First-principles data

HfAuAl (space group P-6m2) / TM (remark: doubtful) / DOS near E$_{F}$ (about ±0.4 eV) 0.496 states/eV per atom
Sc$_{2}$S (space group P4/nmm), $\mathrm{V_{Sc}}$ (q = 0) (5-fold site), supercell of 24 atoms / r²SCAN / DOS near E$_{F}$ (about ±0.4 eV) 0.714 states/eV per atom
La3InO (space group R-3m), Ge substituting for In, 1 in 7 / GGA-PBEsol / DOS near E$_{F}$ (about ±0.4 eV) 0.731 states/eV per atom
Mg$_{2}$Rh (space group P-62m), $\mathrm{In_{Mg}}$ (12-fold site), substituted fraction x = 1/18 / GGA-PBEsol / DOS near E$_{F}$ (about ±0.4 eV) 0.362 states/eV per atom
Sn$_{6}$Ge$_{14}$As (space group Cm), two dopants in close proximity / r²SCAN / DOS near E$_{F}$ (about ±0.4 eV) 0.099 states/eV per atom
Ca$_{2}$LaZn$_{2}$Ga$_{2}$ (space group R-3m) / HSE12s / DOS near E$_{F}$ (about ±0.4 eV) 0.416 states/eV per atom
MoV$_{4}$SSe$_{9}$ (space group R3m) / rVV10 / DOS near E$_{F}$ (about ±0.4 eV) 0.345 states/eV per atom / spin polarization P close to the Fermi level -37.84 % / max. atomic spin moment m$_{s}$ 0.925 Bohr magnetons
Ti$_{2}$SbS (space group R3m), $\mathrm{Sb_{i}}$ (q = 0), supercell of 52 atoms / HSE12 / DOS near E$_{F}$ (about ±0.4 eV) 0.509 states/eV per atom